Relaxed structures from a DFT study of a free-standing (001) film of 6 cation layers cut from polar orthorhombic (Pca21) ZrO2; polar axis c, 1×2 cell, with 2 × (OH⁻ added on the positive face and H⁺ added on the negative face), doped with 1 Be for Zr and 1 O vacancy per 53 Å² cell

They can include metastable forms, forms that only their symmetry keeps from distorting, and reference structures, such as a clean host or a free molecule. Many lattices were held, and may come from another functional. Learned potentials proposed many of the starting structures, and made any amorphous part.

A film (1 Be, 4 H, 49 O and 23 Zr atoms), relaxed in r2SCAN+rVV10:
77
Lattice="5.0622 0 0 0 10.5463 0 0 0 30.9" pbc="T T F"
H 1.423 1.964 7.025
O 2.034 1.321 7.413
H 3.349 4.822 7.442
O 2.591 4.198 7.477
O 4.559 6.041 8.117
O 0.477 8.679 8.197
O 0.162 3.253 8.341
O 4.284 0.613 8.697
Zr 3.431 2.48 8.727
Zr 1.062 4.96 8.782
Zr 1.054 10.515 8.805
Zr 3.954 7.769 8.928
O 2.257 6.558 9.788
O 2.66 9.239 9.801
O 2.07 1.342 10.036
O 2.57 3.895 10.03
O 0.277 4.679 10.73
O 4.612 7.271 10.721
O 4.423 2.117 10.848
O 0.338 9.894 10.771
Zr 3.607 0.255 11.167
Zr 1.391 8.129 11.199
Zr 1.189 2.812 11.341
Zr 3.522 5.41 11.258
O 2.708 9.296 12.432
O 2.206 1.372 12.529
O 2.611 4.042 12.541
O 2.238 6.674 12.453
O 0.364 8.541 13.15
O 4.57 0.66 13.171
O 4.546 5.926 13.165
O 0.303 3.305 13.254
Zr 1.26 10.363 13.748
Zr 3.593 2.445 13.782
Zr 1.239 5.132 13.812
Zr 3.664 7.756 13.766
O 2.221 1.23 15.046
O 2.642 3.884 15.047
O 2.247 6.535 15.039
O 2.662 9.154 15.032
O 0.294 9.867 15.642
O 4.547 1.972 15.699
O 0.295 4.615 15.691
O 4.611 7.24 15.665
Zr 3.63 0.145 16.313
Zr 1.238 2.798 16.281
Zr 3.613 5.458 16.301
Zr 1.28 8.107 16.333
O 2.23 1.383 17.548
O 2.616 4.025 17.539
O 2.253 6.673 17.599
O 2.67 9.322 17.6
O 4.645 0.726 18.234
O 0.289 3.318 18.21
O 4.613 5.94 18.201
O 0.301 8.626 18.201
Zr 3.543 2.454 18.709
Zr 1.268 5.086 18.838
Zr 3.653 7.761 18.857
Zr 1.335 10.416 18.978
O 2.834 3.963 20.014
O 2.305 1.456 20.135
O 2.269 6.446 20.149
O 2.618 9.011 20.112
O 4.729 7.128 20.741
O 0.369 9.921 20.745
O 0.339 4.366 20.828
Zr 3.617 5.349 21.324
Zr 1.33 8.073 21.303
Zr 1.615 2.889 21.52
Be 0.533 0.074 22.11
O 0.592 1.526 22.447
O 2.83 4.036 22.608
O 2.546 6.882 22.642
O 0.956 9.361 23.018
H 2.39 6.662 23.562
H 1.37 9.45 23.875

A film (1 Be, 4 H, 49 O and 23 Zr atoms), relaxed in r2SCAN+rVV10:
77
Lattice="5.0622 0 0 0 10.5463 0 0 0 30.8" pbc="T T F"
H 1.421 1.957 7.007
O 2.033 1.314 7.395
H 3.347 4.814 7.422
O 2.589 4.191 7.458
O 4.558 6.034 8.1
O 0.478 8.669 8.185
O 0.161 3.245 8.325
O 4.284 0.605 8.676
Zr 3.43 2.472 8.708
Zr 1.061 4.953 8.764
Zr 1.053 10.508 8.787
Zr 3.952 7.761 8.912
O 2.256 6.55 9.77
O 2.66 9.232 9.787
O 2.07 1.334 10.019
O 2.57 3.886 10.011
O 0.276 4.671 10.712
O 4.611 7.264 10.705
O 4.422 2.107 10.832
O 0.337 9.888 10.754
Zr 3.606 0.247 11.152
Zr 3.521 5.402 11.241
Zr 1.389 8.122 11.182
Zr 1.189 2.805 11.323
O 2.236 6.667 12.433
O 2.707 9.289 12.42
O 2.205 1.363 12.514
O 2.609 4.033 12.524
O 4.544 5.919 13.142
O 0.362 8.537 13.134
O 4.57 0.65 13.161
O 0.301 3.295 13.234
Zr 3.662 7.748 13.747
Zr 1.261 10.355 13.737
Zr 3.591 2.437 13.766
Zr 1.235 5.124 13.793
O 2.222 1.223 15.033
O 2.64 3.876 15.03
O 2.247 6.526 15.016
O 2.664 9.144 15.026
O 4.617 7.233 15.632
O 0.302 9.864 15.639
O 4.547 1.959 15.686
O 0.289 4.601 15.662
Zr 3.639 0.136 16.295
Zr 1.234 2.799 16.262
Zr 3.608 5.455 16.285
Zr 1.278 8.086 16.324
O 2.226 1.366 17.534
O 2.603 4.018 17.528
O 2.267 6.674 17.567
O 2.68 9.316 17.601
O 4.636 5.949 18.14
O 4.644 0.71 18.245
O 0.275 3.299 18.188
O 0.302 8.636 18.2
Zr 3.531 2.467 18.713
Zr 1.251 5.059 18.856
Zr 3.663 7.722 18.858
Zr 1.364 10.423 18.899
O 2.842 3.934 20.009
O 2.287 1.395 20.118
O 2.335 6.416 20.055
O 2.598 9.048 20.158
H 4.267 9.907 20.612
O 4.78 7.118 20.701
O 0.373 4.395 20.818
O 0.169 10.006 20.758
Zr 3.584 5.382 21.411
Zr 1.461 7.877 21.394
Zr 1.614 2.888 21.516
Be 0.587 0.098 22.172
O 0.598 1.534 22.474
O 2.569 6.782 22.543
O 2.885 3.913 22.587
O 1.136 9.392 22.927
H 1.545 9.431 23.793

A film (1 Be, 4 H, 49 O and 23 Zr atoms), relaxed in r2SCAN+rVV10:
77
Lattice="5.0622 0 0 0 10.5463 0 0 0 30.6" pbc="T T F"
H 1.417 1.949 7.011
O 2.029 1.307 7.401
H 3.342 4.81 7.431
O 2.584 4.186 7.466
O 4.552 6.028 8.108
O 0.469 8.666 8.189
O 0.155 3.241 8.334
O 4.279 0.602 8.689
Zr 3.423 2.468 8.716
Zr 1.056 4.948 8.773
Zr 1.048 10.501 8.795
Zr 3.947 7.756 8.92
O 2.25 6.545 9.781
O 2.654 9.226 9.792
O 2.064 1.33 10.024
O 2.565 3.882 10.019
O 0.272 4.667 10.721
O 4.606 7.258 10.712
O 4.416 2.104 10.843
O 0.333 9.882 10.762
Zr 3.601 0.242 11.157
Zr 3.518 5.396 11.25
Zr 1.385 8.115 11.19
Zr 1.184 2.8 11.332
O 2.233 6.661 12.447
O 2.703 9.282 12.424
O 2.2 1.357 12.516
O 2.605 4.028 12.531
O 0.357 8.528 13.137
O 4.564 0.643 13.167
O 0.301 3.292 13.246
O 4.541 5.912 13.153
Zr 1.256 10.347 13.738
Zr 3.587 2.432 13.77
Zr 1.236 5.122 13.804
Zr 3.66 7.741 13.758
O 2.217 1.217 15.03
O 2.639 3.873 15.036
O 2.243 6.52 15.04
O 2.657 9.135 15.028
O 4.614 7.225 15.647
O 0.298 9.851 15.637
O 4.54 1.956 15.691
O 0.287 4.601 15.675
Zr 3.631 0.123 16.289
Zr 1.23 2.795 16.263
Zr 3.613 5.451 16.301
Zr 1.271 8.083 16.341
O 2.221 1.359 17.522
O 2.611 4.013 17.527
O 2.262 6.665 17.607
O 2.667 9.308 17.599
O 4.639 0.702 18.209
O 0.292 3.295 18.194
O 4.631 5.931 18.187
O 0.278 8.622 18.201
Zr 3.547 2.448 18.683
Zr 1.282 5.068 18.862
Zr 3.645 7.716 18.904
Zr 1.353 10.42 18.89
O 2.866 3.907 20
O 2.32 1.387 20.1
O 2.33 6.385 20.142
O 2.547 9.054 20.142
H 4.244 10.001 20.581
O 4.735 7.137 20.741
O 0.148 10.054 20.707
O 0.389 4.342 20.819
Zr 3.657 5.292 21.337
Zr 1.358 8.032 21.448
Zr 1.649 2.825 21.525
Be 0.607 -0.001 22.266
O 0.655 1.482 22.468
O 2.908 3.931 22.579
O 2.571 6.75 22.634
O 1.096 9.261 22.896
H 2.618 6.849 23.589

A film (1 Be, 4 H, 49 O and 23 Zr atoms), relaxed in r2SCAN+rVV10:
77
Lattice="5.0622 0 0 0 10.5463 0 0 0 31" pbc="T T F"
H 1.918 1.511 6.996
H 3.138 4.995 7.755
O 2.144 1.295 7.906
O 2.4 4.398 7.964
O 5.016 9.248 8.157
O 4.802 6.348 8.321
O 4.962 3.524 8.5
Zr 3.299 2.701 9.109
Zr 1.006 10.508 9.217
Zr 0.875 5.038 9.339
Zr 4.116 7.879 9.372
O 4.559 1.171 9.835
O 2.507 9.251 10.05
O 2.528 6.592 10.242
O 2.122 1.358 10.535
O 2.443 3.898 10.493
O 0.009 9.291 10.745
O 0.006 6.707 10.854
O 5.038 4.028 11.103
Zr 3.645 0.262 11.54
Zr 1.477 8.038 11.585
Zr 3.565 5.329 11.7
Zr 1.293 2.651 12.122
O 0.228 0.828 12.643
O 2.816 9.295 12.733
O 2.448 4.146 12.94
O 2.389 6.718 12.899
O 2.692 1.352 13.022
O 4.718 5.923 13.45
O 0.424 8.628 13.364
O 0.284 3.278 13.919
Zr 3.829 7.743 14.139
Zr 1.492 10.448 14.067
Zr 1.322 5.132 14.306
Be 4.205 2.994 14.964
O 2.441 6.522 15.448
O 2.788 9.148 15.364
O 2.954 3.876 15.454
O 2.266 1.143 15.557
O 0.327 9.852 15.784
O 4.851 7.145 15.889
O 4.706 2.01 16.097
O 0.515 4.614 16.234
Zr 1.417 8.107 16.629
Zr 3.773 0.2 16.651
Zr 1.505 2.757 16.674
Zr 3.756 5.479 16.749
O 2.437 1.446 18.018
O 2.818 4.053 17.992
O 2.402 6.739 17.976
O 2.769 9.364 18.05
O 0.325 8.608 18.29
O 4.824 0.753 18.458
O 4.72 6.048 18.648
O 0.456 3.323 18.652
Zr 3.811 2.452 19.23
Zr 1.38 5.14 19.182
Zr 1.38 10.385 19.205
Zr 3.802 7.832 19.369
O 2.399 1.223 20.518
O 2.724 3.847 20.457
O 2.297 6.438 20.509
O 5.018 9.523 20.5
O 2.509 9.158 20.827
O 4.836 1.713 21.224
O 4.649 7.074 21.228
O 0.239 4.413 21.269
Zr 3.834 0.064 21.789
Zr 1.531 2.802 21.755
Zr 3.496 5.316 21.765
Zr 1.001 8.231 21.928
O 2.568 4.031 22.989
O 4.975 9.47 23.041
O 2.373 1.133 23.05
O 2.308 6.958 23.067
H 2.461 1.279 23.996
H 2.23 6.758 24.004

A film (1 Be, 4 H, 49 O and 23 Zr atoms), relaxed in r2SCAN+rVV10:
77
Lattice="5.0622 0 0 0 10.5463 0 0 0 30.6" pbc="T T F"
H 1.619 2.057 7.022
O 2.223 1.418 7.428
O 2.765 4.306 7.513
H 3.524 4.929 7.482
O 4.737 6.133 8.17
O 0.633 8.787 8.193
O 0.336 3.358 8.377
O 4.464 0.722 8.75
Zr 1.235 0.062 8.815
Zr 3.605 2.587 8.753
Zr 1.242 5.057 8.83
Zr 4.139 7.867 8.971
O 2.435 6.658 9.818
O 2.833 9.337 9.801
O 2.24 1.447 10.05
O 2.749 3.989 10.066
O 0.471 4.774 10.798
O 4.79 7.364 10.77
O 0.517 9.971 10.77
O 4.608 2.23 10.884
Zr 3.801 0.358 11.164
Zr 1.576 8.232 11.226
Zr 3.706 5.494 11.295
Zr 1.377 2.892 11.393
O 2.909 9.394 12.426
O 2.424 1.44 12.522
O 2.416 6.759 12.471
O 2.796 4.118 12.571
O 4.792 0.762 13.175
O 4.722 6.017 13.229
O 0.561 8.649 13.189
O 0.502 3.407 13.376
Zr 3.773 2.464 13.84
Zr 1.434 5.237 13.808
Zr 3.853 7.897 13.759
Zr 1.493 10.485 13.818
O 2.245 1.499 14.974
O 2.433 6.639 15.028
O 2.782 9.187 14.989
O 2.892 4.058 15.062
O 4.787 7.36 15.709
O 4.688 2.007 15.81
O 0.484 9.987 15.758
O 0.525 4.763 15.869
Zr 1.45 2.887 16.201
Zr 1.508 8.232 16.198
Zr 3.768 5.586 16.28
Be 4.775 0.569 16.421
O 2.797 4.058 17.558
O 2.298 6.651 17.556
O 2.094 1.497 17.658
O 4.642 0.637 18.007
O 2.232 9.086 18.039
O 0.301 3.412 18.293
O 4.673 6.252 18.31
Zr 3.644 2.398 18.622
Zr 1.302 5.131 18.63
Zr 1.272 0.072 18.986
Zr 3.408 7.676 19.155
O 4.914 9.085 19.817
O 2.666 1.224 20.107
O 2.518 3.828 20.051
O 2.041 6.415 20.138
O 0.175 1.136 20.653
O 2.396 9.099 20.66
O 4.401 6.83 21.021
O 5.026 3.986 21.265
Zr 1.492 2.635 21.396
Zr 3.86 10.382 21.35
Zr 3.348 5.097 21.477
Zr 0.909 7.921 21.5
O 2.573 1.005 22.621
O 4.991 9.279 22.555
O 2.436 3.821 22.691
O 2.089 6.646 22.74
H 2.696 1.171 23.559
H 1.818 6.261 23.578

A film (1 Be, 4 H, 49 O and 23 Zr atoms), relaxed in r2SCAN+rVV10:
77
Lattice="5.0622 0 0 0 10.5463 0 0 0 31" pbc="T T F"
H 1.078 1.915 7.009
O 1.657 1.39 7.578
O 2.102 4.434 7.647
H 2.857 5.05 7.598
O 4.805 9.056 8.107
O 4.686 3.498 8.356
O 4.186 6.285 8.624
Zr 2.942 2.674 8.764
Zr 0.671 10.532 8.976
Zr 0.609 5.089 9.071
O 4.046 1.063 9.296
Zr 3.707 8.074 9.467
O 2.26 9.465 9.749
O 1.868 6.72 10.112
O 2.245 3.973 10.21
O 1.719 1.504 10.295
O 4.83 9.567 10.723
O 4.955 4.553 10.959
Zr 3.224 0.379 11.248
O 4.257 7.17 11.27
Zr 3.118 5.481 11.364
Zr 1.064 2.939 11.789
O 4.417 1.896 11.909
Zr 0.991 8.038 11.858
O 2.346 9.464 12.427
O 2.696 4.034 12.815
O 1.825 6.401 12.764
O 2.12 1.412 12.889
O 0.25 8.526 13.641
O 0.29 3.638 13.662
Zr 3.779 2.338 14.034
O 4.683 0.523 14.138
Zr 1.475 10.299 14.175
Zr 1.621 5.08 14.391
Be 4.453 8.204 14.919
O 3.133 9.04 15.319
O 2.431 1.197 15.401
O 2.943 3.8 15.368
O 2.719 6.401 15.455
O 0.07 7.057 15.795
O 4.834 2.043 16.14
O 0.706 9.67 16.074
O 0.707 4.561 16.245
Zr 4.028 0.164 16.517
Zr 1.786 7.928 16.63
Zr 1.585 2.689 16.741
Zr 3.993 5.385 16.746
O 2.664 1.276 17.902
O 3.038 3.928 17.94
O 2.692 6.602 17.992
O 3.123 9.228 17.991
O 0.022 0.64 18.385
O 0.714 8.386 18.379
O 4.979 5.912 18.629
O 0.707 3.206 18.68
Zr 4.022 2.298 19.147
Zr 1.647 10.219 19.106
Zr 1.638 5.044 19.207
Zr 4.105 7.741 19.367
O 2.658 1.113 20.428
O 3.024 3.734 20.415
O 2.59 6.329 20.507
O 0.231 9.447 20.471
O 2.789 9.054 20.781
O 0.02 1.635 21.195
O 0.548 4.338 21.234
O 4.943 6.976 21.218
Zr 1.802 2.69 21.695
Zr 3.785 5.201 21.743
Zr 4.108 10.52 21.747
Zr 1.286 8.148 21.904
O 2.844 3.909 22.943
O 2.604 1.013 22.98
O 2.588 6.872 23.048
O 0.182 9.386 23.007
H 2.656 1.135 23.932
H 2.521 6.7 23.991

A film (1 Be, 4 H, 49 O and 23 Zr atoms), relaxed in r2SCAN+rVV10:
77
Lattice="5.0622 0 0 0 10.5463 0 0 0 30.2" pbc="T T F"
H 1.191 1.924 6.984
O 1.78 1.366 7.511
H 3.03 4.983 7.485
O 2.271 4.373 7.565
O 4.94 9.027 7.938
O 4.851 3.408 8.248
O 4.458 6.232 8.302
Zr 3.094 2.632 8.702
Zr 0.776 10.492 8.87
Zr 0.78 4.997 8.973
O 4.134 0.958 9.193
Zr 3.873 7.921 9.226
O 2.311 9.249 9.773
O 2.135 6.572 10.03
O 2.401 3.872 10.146
O 1.81 1.373 10.224
O 4.945 9.514 10.55
O 0 4.357 10.802
O 4.591 7.066 10.903
Zr 3.327 0.25 11.172
Zr 3.376 5.357 11.435
Zr 1.296 8.074 11.432
Zr 1.112 2.81 11.708
O 4.417 1.76 11.885
O 2.666 9.29 12.45
O 2.555 3.961 12.692
O 2.104 1.211 12.789
O 2.232 6.663 12.764
O 4.64 5.772 13.126
O 0.274 8.723 13.136
O 0.341 3.284 13.695
Zr 3.889 7.513 13.907
Zr 3.631 2.311 13.958
Zr 1.383 10.244 14.114
Zr 1.193 5.212 14.302
O 4.611 0.533 14.364
O 2.891 8.989 15.116
O 2.677 3.789 15.152
O 0.419 7.047 15.175
O 2.257 1.177 15.337
O 2.896 6.264 15.486
O 0.182 4.605 16.013
Be 3.6 4.78 16.144
O 0.545 9.504 16.184
O 4.52 2.095 16.418
Zr 1.784 7.833 16.438
Zr 3.92 0.086 16.462
Zr 1.367 2.854 16.497
O 2.88 4.162 17.553
O 2.305 1.388 17.812
O 2.961 9.164 17.799
O 2.149 6.784 18.165
O 4.799 0.576 18.38
O 0.623 3.414 18.478
Zr 3.877 2.538 18.618
Zr 1.559 5.093 19.175
Zr 1.465 0.242 19.341
Zr 3.571 7.853 19.355
O 4.852 6.229 19.506
O 3.105 3.937 20.076
O 0.091 9.016 20.243
O 3.057 1.422 20.265
O 2.596 9.377 20.466
O 2.555 6.65 20.768
O 0.561 1.24 20.91
O 0.751 4.228 21.074
Zr 4.166 5.326 21.501
Zr 2.113 2.772 21.565
Zr 4.093 10.445 21.637
Zr 1.329 8.214 21.879
O 0.045 6.814 22.456
O 3.205 4.023 22.653
O 2.762 1.088 22.82
O 0.512 9.779 22.769
O 3.089 8.774 22.868
H 2.078 0.516 23.216
H 3.763 8.165 23.207

A film (1 Be, 4 H, 49 O and 23 Zr atoms), relaxed in r2SCAN+rVV10:
77
Lattice="5.0622 0 0 0 10.5463 0 0 0 30.5" pbc="T T F"
H 1.738 1.967 7.018
O 2.346 1.323 7.412
O 2.887 4.207 7.49
H 3.644 4.832 7.451
O 4.856 6.043 8.104
O 0.772 8.685 8.205
O 0.461 3.258 8.341
O 4.588 0.615 8.728
Zr 3.729 2.492 8.739
Zr 1.352 4.965 8.789
Zr 1.367 10.52 8.804
Zr 4.252 7.767 8.922
O 2.551 6.563 9.798
O 2.963 9.238 9.776
O 2.362 1.353 10.036
O 2.855 3.904 10.042
O 0.558 4.692 10.739
O 4.907 7.282 10.719
O 4.716 2.138 10.817
O 0.667 9.902 10.786
Zr 3.942 0.266 11.143
Zr 1.695 8.113 11.184
Zr 1.472 2.826 11.338
Zr 3.8 5.426 11.293
O 3.008 9.3 12.385
O 2.528 1.376 12.514
O 2.495 6.689 12.467
O 2.859 4.052 12.556
O 4.894 0.673 13.143
O 0.527 3.322 13.243
O 4.794 5.954 13.17
O 0.632 8.601 13.218
Zr 1.638 10.38 13.635
Zr 3.857 2.429 13.841
Zr 1.47 5.12 13.787
Zr 3.947 7.807 13.861
O 2.436 6.553 15.027
O 3.021 9.334 14.988
O 2.261 1.247 15.064
O 2.81 3.882 15.079
O 4.696 1.897 15.631
O 0.469 4.662 15.749
O 4.92 7.254 15.676
Be 1.333 7.054 16.104
Zr 1.385 2.753 16.313
Zr 3.719 5.485 16.323
Zr 3.606 0.126 16.46
O 0.36 10.464 17.196
O 2.057 6.698 17.452
O 2.686 4.108 17.591
O 2.568 1.485 17.68
O 2.865 9.377 17.931
O 0.237 3.27 18.034
O 4.461 6.089 18.217
Zr 1.155 5.127 18.611
Zr 1.326 10.454 18.956
Zr 3.622 2.735 19.119
Zr 3.428 7.751 19.069
O 0.134 8.767 19.43
O 4.876 1.113 19.918
O 2.103 3.9 20.03
O 1.961 6.45 20.033
O 2.372 1.386 20.249
O 2.455 9.177 20.518
O 4.593 3.936 20.634
O 4.317 6.818 20.961
Zr 0.835 8.002 21.308
Zr 3.038 5.177 21.378
Zr 3.687 0.305 21.598
Zr 1.071 2.544 21.561
O 4.991 9.448 22.27
O 4.537 1.822 22.47
O 2.058 3.935 22.584
O 1.971 6.744 22.627
O 1.988 0.817 22.708
H 1.275 0.191 22.919
H 1.681 6.413 23.482

A film (1 Be, 4 H, 49 O and 23 Zr atoms), relaxed in r2SCAN+rVV10:
77
Lattice="5.0622 0 0 0 10.5463 0 0 0 30.5" pbc="T T F"
H 1.525 2.78 7.017
H 3.643 5.451 7.054
O 2.329 3.228 7.303
O 2.968 6.04 7.423
O 4.948 3.843 7.937
O 0.451 6.776 8.164
O 4.859 0.749 8.308
Zr 1.408 4.982 8.528
Zr 3.785 2.387 8.59
Zr 3.803 7.465 8.801
Be 0.865 0.367 9.348
O 2.171 1.214 9.693
O 2.838 9.052 9.689
O 2.761 3.85 9.846
O 2.43 6.415 9.909
O 0.428 9.831 10.445
O 0.429 4.574 10.493
O 4.614 1.95 10.601
O 4.68 7.164 10.67
Zr 3.628 0.078 10.963
Zr 1.365 2.773 11.123
Zr 1.442 8.033 11.061
Zr 3.741 5.298 11.211
O 2.319 1.284 12.303
O 2.77 9.226 12.3
O 2.734 3.92 12.41
O 2.33 6.585 12.406
O 4.675 0.559 12.961
O 0.398 3.242 13.02
O 0.44 8.489 12.972
O 4.674 5.816 13.076
Zr 3.73 2.334 13.601
Zr 3.763 7.656 13.619
Zr 1.348 10.295 13.595
Zr 1.38 5.029 13.691
O 2.357 1.14 14.877
O 2.77 3.773 14.922
O 2.385 6.414 14.933
O 2.792 9.056 14.91
O 4.724 1.855 15.465
O 4.756 7.115 15.462
O 0.42 9.782 15.472
O 0.427 4.517 15.598
Zr 3.751 0.07 16.136
Zr 1.391 7.973 16.146
Zr 1.385 2.704 16.159
Zr 3.732 5.372 16.197
O 2.39 1.321 17.418
O 2.763 3.95 17.454
O 2.372 6.616 17.475
O 2.787 9.247 17.568
O 4.781 0.666 17.934
O 0.359 8.466 17.868
O 0.388 3.237 18.072
O 4.687 5.928 18.113
Zr 3.739 2.348 18.674
Zr 1.347 5.052 18.672
Zr 1.341 10.264 18.672
Zr 3.769 7.72 18.855
O 2.691 3.748 19.924
O 2.349 1.137 19.96
O 2.281 6.339 19.994
O 4.984 9.461 20.002
O 2.472 9.07 20.323
O 4.778 1.645 20.704
O 0.214 4.328 20.713
O 4.627 6.983 20.716
Zr 1.486 2.708 21.217
Zr 3.468 5.218 21.24
Zr 3.791 10.53 21.269
Zr 0.957 8.162 21.426
O 2.296 1.037 22.509
O 2.526 3.936 22.455
O 2.267 6.87 22.548
O 4.918 9.392 22.535
H 2.362 1.171 23.458
H 2.189 6.664 23.483

A film (1 Be, 4 H, 49 O and 23 Zr atoms), relaxed in r2SCAN+rVV10:
77
Lattice="5.0622 0 0 0 10.5463 0 0 0 30.8" pbc="T T F"
H 2.623 0.884 7.006
O 3.407 1.264 7.406
H 3.601 5.025 7.589
O 2.864 4.398 7.708
O 4.939 6.354 8.24
O 0.404 3.32 8.473
Zr 3.655 2.586 8.829
Zr 1.249 5.056 8.934
O 0.493 9.321 9.024
Zr 4.183 7.977 9.177
Be 1.449 10.309 9.901
O 2.214 1.218 10.038
O 2.453 6.602 9.988
O 2.829 9.31 10.148
O 2.696 3.878 10.199
O 4.636 1.926 10.674
O 0.367 4.664 10.831
O 4.758 7.329 10.968
Zr 1.33 2.757 11.365
Zr 3.652 5.422 11.439
O 0.671 10.058 11.394
Zr 3.754 0.239 11.467
Zr 1.527 8.117 11.461
O 2.366 1.411 12.636
O 2.698 4.031 12.69
O 2.333 6.642 12.652
O 2.89 9.246 12.718
O 0.353 3.28 13.263
O 4.643 5.899 13.312
O 4.631 0.7 13.413
O 0.517 8.463 13.461
Zr 1.33 10.343 13.875
Zr 3.677 2.491 13.984
Zr 1.314 5.081 13.958
Zr 3.762 7.716 13.989
O 2.272 1.224 15.192
O 2.673 3.865 15.242
O 2.329 6.482 15.209
O 2.757 9.142 15.261
O 4.619 1.973 15.849
O 0.322 4.57 15.839
O 4.689 7.17 15.823
O 0.37 9.876 15.797
Zr 1.336 8.064 16.448
Zr 3.69 0.151 16.452
Zr 1.308 2.774 16.488
Zr 3.655 5.442 16.519
O 2.315 1.392 17.742
O 2.68 4.024 17.768
O 2.296 6.688 17.775
O 2.729 9.32 17.893
O 0.301 8.541 18.18
O 4.712 0.739 18.267
O 0.311 3.326 18.381
O 4.612 5.998 18.434
Zr 3.67 2.417 18.989
Zr 1.278 5.133 18.998
Zr 1.277 10.332 18.99
Zr 3.71 7.8 19.168
O 2.629 3.824 20.239
O 2.285 1.214 20.281
O 2.223 6.421 20.305
O 4.916 9.53 20.319
O 2.406 9.15 20.645
O 4.716 1.723 21.024
O 0.156 4.407 21.027
O 4.569 7.057 21.033
Zr 1.427 2.784 21.536
Zr 3.729 0.062 21.587
Zr 3.407 5.296 21.552
Zr 0.894 8.239 21.746
O 2.241 1.119 22.831
O 2.467 4.015 22.77
O 2.208 6.944 22.863
O 4.857 9.472 22.853
H 2.316 1.26 23.779
H 2.12 6.724 23.794

A film (1 Be, 4 H, 49 O and 23 Zr atoms), relaxed in r2SCAN+rVV10:
77
Lattice="5.0622 0 0 0 10.5463 0 0 0 30.9" pbc="T T F"
H 4.295 0.866 7.008
O 3.623 1.001 7.682
H 3.605 4.936 7.674
O 2.869 4.31 7.801
O 4.948 6.306 8.341
O 0.403 3.288 8.567
Zr 3.69 2.53 8.949
Zr 1.267 5.022 9.042
O 0.546 9.244 9.132
Zr 4.201 7.941 9.271
Be 1.488 10.273 9.981
O 2.232 1.193 10.133
O 2.465 6.571 10.077
O 2.702 3.855 10.31
O 2.864 9.283 10.254
O 4.646 1.915 10.795
O 0.378 4.633 10.928
O 4.769 7.292 11.068
Zr 1.352 2.73 11.476
Zr 3.662 5.392 11.538
Zr 1.537 8.092 11.548
O 0.688 10.036 11.481
Zr 3.777 0.207 11.572
O 2.384 1.38 12.739
O 2.344 6.614 12.744
O 2.714 4.003 12.797
O 2.902 9.219 12.817
O 0.372 3.251 13.371
O 4.655 5.867 13.414
O 4.65 0.67 13.516
O 0.527 8.438 13.551
Zr 1.349 10.312 13.978
Zr 3.694 2.464 14.087
Zr 1.327 5.053 14.062
Zr 3.775 7.685 14.082
O 2.29 1.195 15.294
O 2.69 3.838 15.345
O 2.344 6.456 15.307
O 2.773 9.113 15.36
O 0.339 4.544 15.943
O 4.705 7.144 15.919
O 0.388 9.848 15.898
O 4.636 1.945 15.951
Zr 1.351 8.037 16.549
Zr 3.708 0.122 16.554
Zr 1.325 2.746 16.59
Zr 3.671 5.419 16.618
O 2.332 1.366 17.843
O 2.698 3.999 17.869
O 2.314 6.663 17.874
O 2.746 9.294 17.993
O 0.318 8.515 18.281
O 4.728 0.715 18.368
O 0.329 3.301 18.484
O 4.63 5.974 18.532
Zr 3.686 2.394 19.089
Zr 1.295 5.108 19.098
Zr 1.294 10.308 19.09
Zr 3.726 7.772 19.267
O 2.645 3.801 20.34
O 2.3 1.191 20.381
O 2.242 6.396 20.403
O 4.932 9.508 20.42
O 2.421 9.127 20.745
O 4.73 1.702 21.125
O 0.172 4.385 21.127
O 4.586 7.035 21.133
Zr 1.442 2.761 21.637
Zr 3.742 0.04 21.685
Zr 3.423 5.274 21.654
Zr 0.907 8.221 21.847
O 2.253 1.095 22.93
O 2.481 3.993 22.871
O 2.224 6.924 22.96
O 4.869 9.452 22.955
H 2.328 1.235 23.878
H 2.136 6.705 23.892

A film (1 Be, 4 H, 49 O and 23 Zr atoms), relaxed in r2SCAN+rVV10:
77
Lattice="5.0622 0 0 0 10.5463 0 0 0 30.4" pbc="T T F"
H 1.484 2.928 7.006
H 4.622 8.881 7.142
O 2.168 3.559 7.298
O 2.91 0.773 7.377
O 0.33 1.541 7.842
O 0.084 8.866 7.947
O 4.638 4.325 8.108
Zr 1.458 0.048 8.39
Zr 3.703 2.422 8.405
Zr 1.315 4.9 8.704
Be 4.359 8.602 9.383
O 2.282 6.482 9.619
O 2.879 9.207 9.628
O 2.329 1.287 9.839
O 2.688 3.828 9.831
O 4.754 7.264 10.24
O 0.322 9.74 10.257
O 4.711 1.971 10.411
O 0.452 4.579 10.611
Zr 3.711 5.481 10.925
Zr 1.529 8.04 10.884
Zr 3.746 0.227 11.038
Zr 1.378 2.754 11.151
O 2.417 6.673 12.214
O 2.806 9.291 12.245
O 2.824 4.045 12.325
O 2.408 1.369 12.356
O 4.755 5.959 12.847
O 0.465 8.575 12.838
O 4.791 0.689 12.87
O 0.484 3.278 13.052
Zr 1.407 5.116 13.538
Zr 3.821 7.73 13.51
Zr 3.765 2.474 13.599
Zr 1.419 10.331 13.552
O 2.418 6.487 14.794
O 2.398 1.213 14.852
O 2.799 3.869 14.862
O 2.827 9.124 14.85
O 4.794 7.178 15.35
O 4.743 1.931 15.444
O 0.437 9.844 15.384
O 0.444 4.601 15.495
Zr 3.778 0.14 16.093
Zr 1.41 2.793 16.086
Zr 3.756 5.451 16.103
Zr 1.418 8.036 16.061
O 2.404 1.4 17.367
O 2.789 4.031 17.38
O 2.399 6.689 17.374
O 2.808 9.319 17.507
O 0.378 8.547 17.776
O 4.799 0.736 17.886
O 0.41 3.32 17.994
O 4.716 6.013 18.027
Zr 3.761 2.426 18.603
Zr 1.372 5.128 18.59
Zr 1.368 10.338 18.611
Zr 3.802 7.797 18.779
O 2.712 3.823 19.85
O 2.376 1.214 19.899
O 2.313 6.416 19.902
O 5.001 9.524 19.929
O 2.49 9.15 20.259
O 4.806 1.719 20.637
O 0.238 4.403 20.637
O 4.655 7.055 20.643
Zr 1.511 2.785 21.149
Zr 3.814 0.062 21.199
Zr 3.492 5.295 21.16
Zr 0.978 8.239 21.358
O 2.327 1.117 22.444
O 2.552 4.016 22.381
O 2.291 6.938 22.467
O 4.943 9.471 22.466
H 2.396 1.252 23.393
H 2.197 6.702 23.394
